Computed values

formula	symmetry	case	method	remark	result
extra O atom at an interstitial site near the amorphous ZrO$_{2}$/amorphous SiO$_{2}$ interface	-	0.8 Å from interface 1 in a-ZrO$_{2}$, bonded to 2 O for q = +2 and to 3 Zr for q = -2	DFT-HSE06	one site in one model; its depth differs with its charge	net magnetic moment (spin only) in charge state +1 1 μB; nearest-neighbor distance of the O atom, to O, charge state +1 1.309 Å; atomic charge of O in the intrinsic atomic orbital basis, charge state +1 -0.09 e; largest Hirshfeld atomic magnetic moment, on O, in charge state +1 0.65 μB
intermediate in the gas-phase ligand-exchange reaction WBr5 + TiCl4 → WBr4Cl + TiBrCl3	-	doublet, with both the old and the new bonds	ωB97X-D3(BJ)	-	d(Ti–Br) for the bond formed by the reaction 2.67 Å; Ti–Br Mayer BO (bond made in the reaction) 0.53
near-interface oxygen vacancy in a-La$_{2}$O$_{3}$/a-SiO$_{2}$	-	a-SiO$_{2}$ side, 4.6 Å from interface 2, site with 2 Si nearest neighbors	HISS	one site in one model; the same calculation in HSE06 missed its lab check	(0/-2) charge transition level above the VBM of amorphous La$_{2}$O$_{3}$ 5.16 eV
monoclinic HfO2	P21/c	Ta on Hf's site next to Y on Hf's site, charge +1, spin 1/2, about C1 symmetry, nucleus: Hf with 7 O at 2.06 to 2.18 Å, 2.15 Å from the atom with the most spin	r2SCAN on HSE06 geometries	the isotropic part lacks core polarization	¹⁷⁷Hf Fermi contact hyperfine interaction -16.8 MHz; dipolar ¹⁷⁷Hf hyperfine coupling constant T (A∥ = a$_{iso}$ + 2T) 0.60 MHz